DFT results

NaSrFe2O6 in P4/mmm was studied in r2SCAN+U, where its formation energy from the elements equals -1.74 eV/atom.
LiZrIrPb in F-43m was studied in hybrid DFT (HSE06), where its calculated electronic band gap equals 2.00 eV.